r²SCAN-L run on PIO4 (space group I-4, tetragonal), element: P finished: change of ³¹P's mean shielding with volume = -0.19 ppm per %, max. ³¹P CSA span Ω = 55 ppm